Formula, Symmetry, experiment, Method, Remark, Effective mass of electrons [m_e]
YCuTe2, P63mc, -, r2SCAN, -, 0.55
Hg2GeSe4, No. 82, -, r2SCAN+rVV10, -, 0.10
In5Te6Cl3, Pm, -, r2SCAN+rVV10, -, 0.30
Ba2ZrSnO6, No. 123, -, "r2SCAN, without spin-orbit coupling", -, 0.41
monoclinic ZnAs2, -, electron mass = 0.35 m_e (monoclinic), r2SCAN, -, 0.17
ZrSe2S, No. 11, -, "r2SCAN, without spin-orbit coupling", -, 0.28
Li14Cd4O9, No. 12, -, r2SCAN, -, 0.73
Ag3AuSe2, No. 67, -, r2SCAN, -, 0.22
Cs2MnGeCl6, No. 38, -, r2SCAN+rVV10, -, 0.74
SnI2, Pmma, -, r2SCAN, -, 0.22
zircon-type YAsO4, I41/amd, -, r2SCAN, -, 0.50
Tl2FeIF4, No. 14, -, r2SCAN, or more, 50.00